Simulation summary

ZnNiN [P4/mmm] by DFT (PBEsol) (remark: doubtful: the average over energy may be far from the value at the Fermi level itself, and can even change the other way) -> N(E) within ~0.2 eV of E_F 0.753 states/eV per atom